When a neutral As atom on Si's site in H-covered Si(111) (1.15 nm² cell) is calculated with RPBE//r2SCAN+rVV10 (remark: r2SCAN+rVV10 missed its lab check), the segregation energy from the eighth atomic layer to the top atomic layer (negative if favourable) is 0.36 eV, the segregation energy from the eighth atomic layer to the second atomic layer (negative if favourable) is 0.07 eV, the segregation energy from the eighth atomic layer to the third atomic layer (negative if favourable) is 0.06 eV, the segregation energy from the eighth atomic layer to the fourth atomic layer (negative if favourable) is 0.02 eV and the segregation energy from the eighth atomic layer to the top atomic layer, with that site's H gone to the gas as ½ H2 (negative if favourable) is -0.90 eV. We ran detailed balance with unit sticking on rev-vdW-DF2 on Al(CH3CH(CH2)CH3)2Cl adsorbed on the Al-terminated Al3Ti(110) surface (remark: this method missed its lab check on binding energies; some starts fell apart, so it may be short-lived) and found that its log10 of the desorption rate constant in s⁻¹ (200 °C) is 3.7, its log10 of the desorption rate constant in s⁻¹ (300 °C) is 6.3 and its log10 of the desorption rate constant in s⁻¹ (400 °C) is 8.1.